Simulation summary

| Crystal | System | Functional | Remark | Projected weight of the lowest-energy conduction band state on layer 1 from the bottom [%] | Projected weight of the lowest-energy conduction band state on layer 2 from the bottom [%] | Projected weight of the lowest-energy conduction band state on layer 3 from the bottom [%] | Projected weight of the lowest-energy conduction band state on layer 4 from the bottom [%] |
|---|---|---|---|---|---|---|---|
| 4-layer stack of H-MoTe2 in AbA BcB AbA BaB stacking | sites lettered from the bottom, anions in capitals | rev-vdW-DF2 with spin-orbit coupling | not checked against measurements | 10 | 22 | 44 | 24 |
| a 4-layer stack of WS2 in AbA CaC AcA CbC stacking | sites lettered from the bottom, anions in capitals | HSE06 on r²SCAN+rVV10 geometries | not checked against measurements | 0.00 | 50 | 50 | 0.00 |